BiAl2Te4 (P4/nnc) was studied in r²SCAN+rVV10, where its conduction-band effective mass equals 1.10 m0.

tetragonal Rb2SrI2Cl2 (I4/mmm) was studied in r²SCAN+rVV10, where its conduction-band effective mass equals 0.37 m0.

Within r²SCAN+rVV10, C9H10N4O4 (P-1) is found to have a conduction-band effective mass of 4.10 m0.

Within DFT (r2SCAN), RbCa2Nb3O10 (P4/mmm) is found to have a conduction-band effective mass of 0.46 m0.

Within DFT (r2SCAN), monoclinic Ca2BiSbO6 (P21/m) is found to have a conduction-band effective mass of 0.61 m0.

trigonal RbNbMoO6 (P3) was studied in DFT (r2SCAN), where its conduction-band effective mass equals 7.30 m0.

orthorhombic Ba5Ru2O10 (C2221) was studied in DFT (r2SCAN), where its conduction-band effective mass equals 4.80 m0.

Within r²SCAN+rVV10, monoclinic Ba2SnSe2S2 (P21/m) is found to have a conduction-band effective mass of 0.49 m0.

Within DFT (r2SCAN), FrPtIO6 (P312) is found to have a conduction-band effective mass of 1.80 m0.

tetragonal LiAgCu2Cl4 (I-42m) was studied in DFT (r2SCAN), where its conduction-band effective mass equals 0.38 m0.

Within DFT (r2SCAN), LiMgHgF6 (C2/c) is found to have a conduction-band effective mass of 13.00 m0.

orthorhombic BaTeF6 (Fdd2) was studied in DFT (r2SCAN), where its conduction-band effective mass equals 4.80 m0.